Simulation summary

Formula, Symmetry, Method, Result, experiment
211 MAX phase Hf₂AlC, -, DFT (r2SCAN), crystallographic density Dx 9.94 g/cm³; energy relative to competing phases 24 meV/atom; cohesive energy Ec 6.80 eV per atom; N(EF) 0.27 per eV per atom, density = 9.94 g/cm³ (theoretical density from lattice parameters)
Sc₆Bi₅Te, C2/m, DFT-PBEsol, crystallographic density Dx 7.71 g/cm³; energy relative to competing phases 4 meV/atom; N(EF) 0.29 per eV per atom, -
Ti₂Zn₂In, Cmmm, DFT (r2SCAN), crystallographic density Dx 6.85 g/cm³; energy relative to competing phases 41 meV/atom; cohesive energy Ec 3.18 eV per atom; N(EF) 0.41 per eV per atom, -
Zn₂Sc₂O₅, R3m, DFT (r2SCAN), crystallographic density Dx 4.55 g/cm³; energy relative to competing phases 106 meV/atom; cohesive energy Ec 5.57 eV per atom, -
La₃Ga₅SiO₁₄, P3, DFT (r2SCAN), crystallographic density Dx 5.73 g/cm³; energy relative to competing phases 1 meV/atom; cohesive energy Ec 5.87 eV per atom, "La3Ga5SiO14 (langasite, P321): density = 5743 kg/m³ (single crystal)"
Sr₂OSe, P4/nmm, r²SCAN+rVV10, crystallographic density Dx 4.59 g/cm³; energy relative to competing phases 71 meV/atom; cohesive energy Ec 5.00 eV per atom, -
Zn₅Se₄S, I4̄, DFT (r2SCAN), crystallographic density Dx 5.08 g/cm³; energy relative to competing phases 4 meV/atom; cohesive energy Ec 2.92 eV per atom, -
Y₅Co₂B₆, R3̄m, r²SCAN+rVV10, crystallographic density Dx 5.35 g/cm³; energy relative to competing phases -14 meV/atom; cohesive energy Ec 5.88 eV per atom; N(EF) 0.36 per eV per atom, -
BaAg6Sn2, R-3m, r²SCAN+rVV10, crystallographic density Dx 8.11 g/cm³; energy relative to competing phases 163 meV/atom; cohesive energy Ec 3.22 eV per atom; N(EF) 0.40 per eV per atom, -
Bi₁₂NiO₂₀, I23, DFT (r2SCAN), crystallographic density Dx 9.09 g/cm³; energy relative to competing phases 27 meV/atom; cohesive energy Ec 3.92 eV per atom; N(EF) 0.06 per eV per atom, -
Tb₂FeC₄, Ibam, DFT (r2SCAN), crystallographic density Dx 7.70 g/cm³; energy relative to competing phases 2 meV/atom; N(EF) 0.04 per eV per atom, -
MgTa₂N₃, P6₃/mcm, DFT (LDA), crystallographic density Dx 11.98 g/cm³; energy relative to competing phases -100 meV/atom; N(EF) 0.01 per eV per atom, -
PdTe4, Pmna, DFT (r2SCAN), crystallographic density Dx 7.04 g/cm³; energy relative to competing phases 72 meV/atom; cohesive energy Ec 2.76 eV per atom; N(EF) 0.40 per eV per atom, -
La₇TiNb₂₄O₇₂, P1, DFT (r2SCAN), crystallographic density Dx 5.02 g/cm³; energy relative to competing phases 34 meV/atom; cohesive energy Ec 6.85 eV per atom; N(EF) 0.07 per eV per atom, -
half-Heusler CaAuBi, -, DFT (r2SCAN), crystallographic density Dx 8.99 g/cm³; cohesive energy Ec 3.41 eV per atom; N(EF) 0.094 per eV per atom, -
Sb₅Se₈, F4̄3m, r²SCAN+rVV10, crystallographic density Dx 5.10 g/cm³; energy relative to competing phases 93 meV/atom; cohesive energy Ec 2.92 eV per atom; N(EF) 0.43 per eV per atom, -